short-circuited ZrN(111)/wz-Al₀.₇₅Sc₀.₂₅N(0001)/ZrN(111) heterostructure with each electrode terminated by its Zr plane, film thickness 8 cation layers, ordered zigzag chains of the minor cation, B1-ZrN constrained to the film's in-plane lattice, abrupt junctions, one domain, polarization towards the junction considered / r²SCAN+rVV10 (remark: not checked against measurements) / number of contacts per unit area between film N and electrode Zr atoms 2.8 per nm² / d_min(N_film–Zr_electrode) 2.80 Å / mean interfacial bond length between film N and electrode Zr 2.80 Å / number of contacts per unit area between film Al and electrode Zr atoms 25.1 per nm² / d_min(Al_film–Zr_electrode) 3.00 Å / mean interfacial bond length between film Al and electrode Zr 3.04 Å